Computed values

At the DFT (r2SCAN) level, B_In in ZnInGaO₄ (R3m) (remark: this charge state isn't settled) shows a net atomic charge of B from Bader analysis, defect charge state +3 of 2.42 e.

At the r2SCAN+rVV10 level, W(NtBu)2(NMe2)2 adsorbed on dried amorphous SiO2, with strained, exposed Si and 1.4 free OH per nm² (0.34 intact molecules per nm²) (remark: one small patch, and a learned potential made the glass; the surface is metastable, as it has a lower form) shows a shortest W_ads–O_surf bond distance of 2.08 Å, a shortest N_ads–Si_surf bond distance of 1.86 Å, a largest-magnitude change in W-N bond length on adsorption (signed) of 0.247 Å, a largest-magnitude change in C-N bond length on adsorption (signed) of 0.042 Å and a largest-magnitude change in C-H bond length on adsorption (signed) of -0.011 Å.